DFT results

PBEsol ΔSCF on r2SCAN+rVV10 geometries gives a Mg atom (bonded to 6 C, and to 2 F of the surface) of intact adsorbed MgCp2 on F/a-Al$_2$O$_3$ at 7.2 F atoms nm⁻² (surface concentration Γ = 0.90 nm⁻²) (remark: its lab check passed, but had no case like this; one small patch, and a learned potential made the glass; the surface is metastable, as it has a lower form; partly dissociated, with a bond stretched by over 18%; its calibration, in a metal, may not carry over; a bond of the surface opens) a Mg 2p3/2 core ionization energy (relative to the vacuum level of the surface with no adsorbate, calibrated using one experimental peak) of 57.29 eV.